| crystal | system | functional | remark | result |
|---|---|---|---|---|
| bare Si(001) slab with the (2×1) reconstruction | band of the bend of SiH bonded to three Si (2 modes per cell) at the reacting site after the step PH3(g) → PH2* + H* (at the two atoms of one dimer (bare Si and bare Si)), simulation cell of 2.4 nm² | PBEsol | not checked against measurements; the product may have lower forms; rough, from few k-points | infrared intensity (per cell, summed over both in-plane directions) 800 km/mol |
| a-SiO2 (4.1 OH/nm²) | band of the umbrella of SiH3 bonded to O (one mode per cell) at the reacting site after the step O-H* + SiH3(NiPr2) → O-SiH3* + HNiPr2, simulation cell of 1.5 nm² | rev-vdW-DF2 | not checked against measurements; one small patch, and a learned potential made the glass; the product may have lower forms | infrared intensity (per cell, field normal to the surface) 2.6 km/mol |
| otherwise hydrogen-terminated Ge(110) surface | band of the bend of GeH bonded to four Ge (2 modes per cell) at the reacting site after the step GeH3* → GeH* + H2(g) (at two bonded surface atoms (Ge-GeH3 and Ge-H)), simulation cell of 1.4 nm² | PBEsol | not checked against measurements; the product may have lower forms | infrared intensity (per cell, field normal to the surface) 1.3 km/mol |
| bare (111)-oriented Cu | band of the twist of CH2 bonded to C and S (mixed with the rock of CH3 bonded to C; the higher in wavenumber of 2 such; one mode per cell) at the reacting site after the step EtSH → SEt* + H* (EtSH dissociates at a bond to H), simulation cell of 0.9 nm² | PBEsol | not checked against measurements; the product may have lower forms | infrared intensity (per cell, field normal to the surface) 0.4 km/mol |
| NH2/NH-terminated β-Si3N4(0001) (6.0 NH2 nm⁻², 6.0 NH nm⁻²) | band of the symmetric N-H stretch of weakly hydrogen-bonded NH2 bonded to Si (3 modes per cell) at the reacting site before the step N-H* + Si(nPr)Cl3 → N-Si(nPr)Cl2* + HCl, simulation cell of 1.5 nm² | r2SCAN+rVV10 | not checked against measurements | infrared intensity (per cell, field normal to the surface) 0.0 km/mol |
| AlN(10-10), with one F on each top Al and one H on each top N | band of the antisymmetric Al-N stretch of NH bonded to three Al (mixed with the skeletal bend at NH bonded to three Al; skeletal bend at Al bonded to F and three N; 7 modes per cell), simulation cell of 0.9 nm² | rev-vdW-DF2 | not checked against measurements | infrared intensity (per cell, field normal to the surface) 2.6 km/mol |
| TiN(111), with a full layer of NH in the places of the next N | band of the antisymmetric Ti-N stretch of NH bonded to three Ti (mixed with the skeletal bend at NH bonded to three Ti; 6 modes per cell), simulation cell of 0.9 nm² | rev-vdW-DF2 | not checked against measurements; an idealized termination; less sure, as it couples to atoms that were held | infrared intensity (per cell, field normal to the surface) 0.0 km/mol |
| hydroxylated m-HfO2(-111) (2.3 terminal OH and 2.3 μ-OH per nm²) | band of the O-H stretch of OH bonded to two Hf (one mode per cell) at the reacting site after the step OH* + EtSH → SEt* + H2O, simulation cell of 1.3 nm² | r2SCAN+rVV10 | not checked against measurements; the product may have lower forms | infrared intensity (per cell, field normal to the surface) 11 km/mol |
| Si0.5Ge0.5(100)-(2×1):H (one H bonded to each dimer atom) | band of the Ge-H stretch of GeH bonded to two Ge and Si (one mode per cell) at the reacting site after the step Si-H* + Hf(NMe2)4 → Si-Hf(NMe2)3* + HNMe2, simulation cell of 1.2 nm² | rev-vdW-DF2 | not checked against measurements; one random arrangement of the alloy; the product may have lower forms | infrared intensity (per cell, field normal to the surface) 20 km/mol |
| α-Al2O3(0001) (hydroxylated, bridging OH: 15.3 nm⁻²) | band of the bend of OH bonded to two Al and Hf (mixed with the rock of CH3 bonded to O; the highest in wavenumber of 3 such; one mode per cell) at the reacting site after the step O-H* + Hf(MeCp)2Me(OMe) → O-Hf(MeCp)2(OMe)* + CH4, simulation cell of 1.4 nm² | PBEsol | not checked against measurements; the product may have lower forms | infrared intensity (per cell, field normal to the surface) 1.2 km/mol |
| hydroxylated MgO(111), with 13.1 bridging OH per nm² | band of the symmetric C-H stretch of CH3 bonded to Si (3 modes per cell) at the reacting site after the step O-H* + SiMe3(NMe2) → O-SiMe3* + HNMe2, simulation cell of 0.9 nm² | rev-vdW-DF2 | not checked against measurements; the product may have lower forms | infrared intensity (per cell, field normal to the surface) 2.3 km/mol |
| hydroxylated (-111) surface of monoclinic ZrO2 with 4.5 bridging OH groups per nm² | band of the rock of CH3 bonded to Si (the highest in wavenumber of 3 such; 3 modes per cell) at the reacting site after the step O-H* + SiMe3(NMe2) → O-SiMe3* + HNMe2, simulation cell of 1.3 nm² | PBEsol | not checked against measurements; the product may have lower forms | infrared intensity (per cell, field normal to the surface) 2.1 km/mol |